{"formula": "Hf4PtS2Se8", "sg": "P3m1", "xc": "DFT (r2SCAN)", "theoretical band gap [eV]": 0.6}
{"formula": "magnetite (Fe3O4)", "sg": "Fd-3m", "case": "-0.8% biaxial strain in the (001) plane", "xc": "DFT (PBE)", "magnetic moment [μ_B/atom]": 0.6, "lab value": "unstrained Fe3O4 (inverse spinel, Fd-3m): saturation moment per atom = 0.586 μB (low temperature)"}
{"formula": "Zn5Se2Te3", "sg": "R3m", "case": "(0001) biaxial strain, ε = -1.2%", "xc": "DFT (PBEsol)", "a-axis length [Å]": 4.127, "c-axis lattice parameter [Å]": 51.42, "mass per unit volume [g/cm^3]": 5.698, "average nearest-neighbor distance ⟨dNN⟩ [Å]": 2.515, "minimum first-shell distance around Te [Å]": 2.576, "maximum distance from Te to its first-shell neighbors [Å]": 2.625}
{"formula": "NiAs-type TiAs", "sg": "P63/mmc", "xc": "DFT (PBEsol)", "remark": "doubtful: it includes the strain energy of another functional's geometry", "enthalpy of formation [eV per atom]": -1.0}
{"formula": "AlNbO4", "sg": "Pbcn", "case": "+1.2% biaxial strain in the (001) plane", "xc": "DFT (r2SCAN)", "remark": "without LO-TO splitting", "ω_max(Γ) [cm-1]": 842}
{"formula": "NbTi2Mo3N6", "sg": "P3m1", "case": "2.5 GPa", "xc": "DFT (PBE)", "a-axis length [Å]": 2.991, "c-axis lattice parameter [Å]": 15.45, "mass per unit volume [g/cm^3]": 7.778, "average nearest-neighbor distance ⟨dNN⟩ [Å]": 2.131, "minimum first-shell distance around Ti [Å]": 2.071, "maximum distance from Ti to its first-shell neighbors [Å]": 2.117}
{"formula": "Li16Nb2N8O", "sg": "R-3", "case": "(11-20) biaxial strain, ε∥ = +1.5%, ε⊥ = 0", "xc": "PET-OMat-S (machine-learned potential)", "strain energy per atom [meV/atom]": 2.603, "average in-plane stress (σxx + σyy)/2 (tensile > 0) [GPa]": 2.734}
{"formula": "PbAs2CSe5", "sg": "P3m1", "xc": "HSE06@PBE", "theoretical band gap [eV]": 0.3}
{"formula": "GeSnO4", "sg": "Cmmm", "xc": "DFT (PBEsol)", "theoretical Eg (direct) [eV]": 0.929}
{"formula": "HfSnS4", "sg": "Cmmm", "case": "-1.5% [100] uniaxial strain", "xc": "DFT (PBEsol)", "a-axis length [Å]": 8.330, "b lattice parameter [Å]": 8.567, "c-axis lattice parameter [Å]": 3.751, "mass per unit volume [g/cm^3]": 5.279, "average nearest-neighbor distance ⟨dNN⟩ [Å]": 2.500, "minimum first-shell distance around S [Å]": 2.498}
{"formula": "diamond-cubic germanium", "sg": "Fd-3m", "xc": "MACE-MPA-0 (machine-learned potential)", "shear sound speed (polycrystalline) [km s⁻¹]": 2.867, "θD from elastic constants [K]": 331.7, "lab value": "transverse speed of sound = 3.1 km/s (293 K), Debye temperature = 360 K (diamond type)"}
{"formula": "TiGeO4", "sg": "Cmmm", "xc": "SCAN", "average volume per atom [Å^3/atom]": 10}